DFT results

chlorinated rutile TiO2(110), with 2.6 terminal Cl and 2.6 bridging Cl per nm², recoil ejection of TiCl from the surface, kick along the outward normal to the group TiCl as a whole, which has 5 Ti-O bonds to the surface and whose Ti lies 2.21 Å below the highest atom, 1.15 nm² cell at 0 K, one trajectory after a recoil of 23.34 eV by r²SCAN molecular dynamics -> force pulling the TiCl back (at 7.38 fs) 4.56 eV/Å, force pulling the TiCl back (at 14.93 fs) 7.96 eV/Å, force pulling the TiCl back (at 22.81 fs) 9.10 eV/Å, force pulling the TiCl back (at 31.3 fs) 6.44 eV/Å, force pulling the TiCl back (at 42.47 fs) 5.97 eV/Å, force pulling the TiCl back (at 56.11 fs) 3.88 eV/Å